DFT results

Calculations on CaGe2F6 [C2/c] with PBE yield a formation energy from the elements of -2.73 eV per atom.
Calculations on HfTiMo [P4_122] with PBE yield a formation energy from the elements of -0.06 eV per atom.
With PBE, we obtain for Sr3Hg [Pnma] a formation energy from the elements of -0.29 eV per atom.
Calculations on Li4Ru5Ge3 [P3m1] with r²SCAN yield a formation energy from the elements of -0.17 eV per atom.
With r2SCAN+rVV10, we obtain for Cs2CuInCl6 [I4/mmm] a formation energy from the elements of -1.71 eV per atom.
With r²SCAN, we obtain for K2Na3Cd5O5F5 [P4mm] a formation energy from the elements of -2.04 eV per atom.
Calculations on Ra3AsI3 [C2] with r2SCAN+rVV10 yield a formation energy from the elements of -1.78 eV per atom.
Calculations on Na2SnF6 [C2/m] (spin polarisation off) with r2SCAN+U yield a formation energy from the elements of -2.90 eV per atom.
Calculations on Li3Sb5O13 [P1] with r²SCAN yield a formation energy from the elements of -1.71 eV per atom.
With r²SCAN, we obtain for TaRe3 [Fm-3m] a formation energy from the elements of -0.05 eV per atom.
With r²SCAN, we obtain for LuAu [Cmcm] a formation energy from the elements of -0.93 eV per atom.
With r²SCAN, we obtain for PaRh6SbAs3 [P-6m2] a formation energy from the elements of -0.65 eV per atom.
With PBE, we obtain for CaSn2F6 [Pmn2_1] a formation energy from the elements of -2.79 eV per atom.
Calculations on FeCoNi2Al4 [P4/mmm] with r²SCAN yield a formation energy from the elements of -0.53 eV per atom.
With rev-vdW-DF2, we obtain for AcHCl2 [P63/mmc] a formation energy from the elements of -2.00 eV per atom.
Calculations on Ba2ZnIrO6 [Fm-3m] with r²SCAN yield a formation energy from the elements of -2.00 eV per atom.
With r2SCAN+rVV10, we obtain for LiSnTeI [P4/mmm] a formation energy from the elements of -0.80 eV per atom.
With PBE, we obtain for BaPdF2 [Fm-3m] a formation energy from the elements of -2.09 eV per atom.
Calculations on LiO3 [Imm2] with r2SCAN+rVV10 yield a formation energy from the elements of -0.71 eV per atom.
Calculations on CsHgBr3 [Pm-3m] with r²SCAN yield a formation energy from the elements of -1.17 eV per atom.
Calculations on LuCu2BS4 [I-42m] with HSEsol yield a formation energy from the elements of -0.96 eV per atom.
With r2SCAN+rVV10, we obtain for K15F16 [I4/m] (no spin) a formation energy from the elements of -2.85 eV per atom.
With HSE06, we obtain for Sr6Lu17AgO32 [P1] a formation energy from the elements of -3.36 eV per atom.
With r²SCAN, we obtain for Ca2TiSnO6 [R3] a formation energy from the elements of -2.92 eV per atom.